Computed values

Calculations on FeVMoO7 (#2) with HSE06 (on a learned potential's structures, which DFT didn't relax again where its forces were small, with any size correction from that potential's own relaxations, and in HSE06's lattice) yield a copper interstitial migration energy along the most favorable pathway (HSE06) of 1.091 eV.
With a search for hops corrected in HSE06 (with a learned potential, which alone relaxed some or all structures), we obtain for lithia (#225) (remark: here with no correction for the supercell's size) a copper interstitial migration energy along the most favorable pathway (HSE06) of 0.749 eV.
Calculations on Ga3AlN4 (Pm) with a search for hops corrected in HSE06 (with a learned potential, which alone relaxed some or all structures) yield a copper interstitial migration energy along the most favorable pathway (HSE06) of 0.728 eV.
Calculations on Sc3MoN4 (P2/c) with HSE06 (on a learned potential's structures, which DFT didn't relax again where its forces were small, with any size correction from that potential's own relaxations, and in HSE06's lattice) (remark: here with no correction for the supercell's size) yield a copper interstitial migration energy along the most favorable pathway (HSE06) of 1.032 eV.
Calculations on hexagonal Al4SiC4 with a search for hops corrected in HSE06 (with a learned potential, which alone relaxed some or all structures) (remark: here with no correction for the supercell's size) yield a copper interstitial migration energy along the most favorable pathway (HSE06) of 0.713 eV.
Calculations on NaTaN2 (#122) (ion: Cu, by: interstitial, directions: 1) with a search for hops corrected in HSE06 (with a learned potential, which alone relaxed some or all structures) (remark: here with no correction for the supercell's size) yield a copper interstitial migration energy along the most favorable pathway (HSE06) of 0.663 eV.
Calculations on Si2(CN2)N2 (#41) with a search for hops corrected in HSE06 (with a learned potential, which alone relaxed some or all structures) yield a copper interstitial migration energy along the most favorable pathway (HSE06) of 0.335 eV.
Calculations on c-indium sesquioxide with HSE06 (on a learned potential's structures, which DFT didn't relax again where its forces were small, with any size correction from that potential's own relaxations, and in HSE06's lattice) (remark: here with no correction for the supercell's size) yield a copper interstitial migration energy along the most favorable pathway (HSE06) of 0.27 eV.
Calculations on potassium tantalum oxide (#221) with a search for hops corrected in HSE06 (with a learned potential, which alone relaxed some or all structures) yield a copper interstitial migration energy along the most favorable pathway (HSE06) of 1.332 eV.
Calculations on pseudobrookite-type Ga2TiO5 (ion: Cu, by: interstitial, directions: 1) with a search for hops corrected in HSE06 (with a learned potential, which alone relaxed some or all structures) (remark: here with no correction for the supercell's size) yield a copper interstitial migration energy along the most favorable pathway (HSE06) of 1.063 eV.